| Formula | Space group | Method | Remark | ρ [g/cm³] |
|---|---|---|---|---|
| BiTeS | C2/m | r²SCAN+rVV10 | - | 6.71 |
| AgInF4 | Cmmm | r2SCAN meta-GGA | - | 5.14 |
| Mn3VS8 | P63mc | r2SCAN meta-GGA | - | 3.62 |
| SrZn2Sn2 | P21/m | r2SCAN meta-GGA | - | 6.23 |
| Ba12In3O4 | Im-3 | r²SCAN+rVV10 | - | 5.19 |
| Sr2MgRuO6 | C2/m | r2SCAN meta-GGA | - | 5.44 |
| Ni2MnAl | Fm-3m | r2SCAN meta-GGA | - | 6.91 |
| Ag2AsSe2S | Cmc21 | r²SCAN+rVV10 | - | 5.47 |
| MnVS3 | P21/m | r2SCAN meta-GGA | elastically unstable | 3.82 |
| Ca2IrO4 | I41/acd | r2SCAN meta-GGA | - | 6.33 |
| Na2TbWO4(PO4) | Ibca | r2SCAN meta-GGA | - | 4.82 |
| SrAu5Ge2 | Immm | r2SCAN meta-GGA | - | 12.3 |